Simulation summary

BaTh3P4 (#221) (wavelength: 633, thickness: 10) was studied in PBEsol, from the optical spectrum, where its ωp,intra equals 3.92 eV. Within PBEsol, from the optical spectrum, Th2MgSi2 (#127) (wavelength: 633, thickness: 10) is found to have an ωp,intra of 3.58 eV.